First-principles data

- Y3Sc2Al3N8 in Cm: DFT (r2SCAN) E_f -1.70 eV atom⁻¹
- Zr8C3N5 in C2/m, C2/m order with 46% unlike pairs: PET-OMat-S (machine-learned potential) E_f -1.52 eV atom⁻¹
- Sb3NTe3 in P-62m: DFT (LDA) (remark: doubtful: it includes the strain energy of another functional's geometry) E_f 0.13 eV atom⁻¹
- BaSrCuO3 in Imm2: SevenNet-0+D3(BJ) (machine-learned potential) E_f -2.11 eV atom⁻¹
- LiMg14Zr in Amm2: DFT (r2SCAN) E_f 0.03 eV atom⁻¹
- NbMnB4 in Pmmm: SCAN (remark: doubtful: it includes the strain energy of another functional's geometry) E_f -0.44 eV atom⁻¹
- CSi15 in Amm2: AM05 (remark: doubtful: it includes the strain energy of another functional's geometry) E_f 0.10 eV atom⁻¹
- In3Ga2AlSb6 in C2: AM05 (remark: doubtful: it includes the strain energy of another functional's geometry) E_f -0.09 eV atom⁻¹
- Cs2TlBiF6 in Fm-3m: SevenNet-l3i5 (machine-learned potential) E_f -2.51 eV atom⁻¹
- Cd2HfZrO6 in R3: DFT (PBE) E_f -2.47 eV atom⁻¹
- Sn7C in Amm2: DFT (r2SCAN) E_f 0.44 eV atom⁻¹
- Ni2CuAg in F-43m: MACE-MPA-0 (machine-learned potential) E_f 0.25 eV atom⁻¹
- ZrSi2C3 in P6_3mc: DFT (PBEsol) (remark: doubtful: it includes the strain energy of another functional's geometry) E_f -0.03 eV atom⁻¹
- LiAuCo2O4 in C2/m: RPBE E_f -0.90 eV atom⁻¹
- Sr2VAlO5 in Ima2: PBE+U E_f -3.14 eV atom⁻¹
- Cr3WSb4 in P2/m: MACE-MPA-0 (machine-learned potential) (remark: doubtful: it relaxed to a cell whose proportions differ from the given one's by over 8%) E_f 0.25 eV atom⁻¹